We ran rev-vdW-DF2 on the reaction Al(acac)(CH3)* → Al(acac)* + CH3* on Al/Ru-terminated RuAl(110) (acac: acetylacetonate) and found that its transition-state Al–C bond length for the bond being broken is 2.45 Å, its magnitude of the imaginary frequency at the transition state in the rigid-slab approximation is 113 cm-1, its transition-state net Bader charge of the adsorbate is 0.77 e and its zero-point vibrational energy correction to the forward reaction barrier is 0.08 eV.
We ran PBEsol on the band of the symmetric Zn-O stretch of O bonded to Al and two Zn (one mode per cell) at the reacting site after the step AlMe2* → AlMe* + Me* (earlier: AlMe3 monomer dissociates at its bond to Me) on bare amorphous InGaZnO4 (1.2 nm² cell) (remark: such values missed their lab check in r2SCAN+rVV10; one small patch, and a learned potential made the glass; the product may have lower forms; less sure, as it couples to atoms that were held) and found that its band position (harmonic approximation) is 373 cm-1.
We ran HSE06 ΔSCF on r2SCAN geometries on a pair made of a Ca-for-Hf substitution and the F interstitial (Ca_Hf–F_i) in monoclinic hafnium dioxide (space group P21/c) (charge -3, atom: Ca with 7 O at 2.23 to 2.47 Å and 1 F at 2.47 Å, part of the defect) (remark: such values missed their lab check, which had only other elements) and found that its ΔEB(Ca 2p) relative to Ca_Hf (q = -2) is 0.20 eV.
We ran r2SCAN on P trapped at a vacancy in Ti (space group P63/mmc) (P next to 12 Ti) (remark: not checked against measurements) and found that its binding energy of interstitial phosphorus to the vacancy excluding ZPE (positive for attraction) is 2.98 eV and its E_bind(P_i–vacancy) incl. ZPE (attraction positive) is 3.01 eV.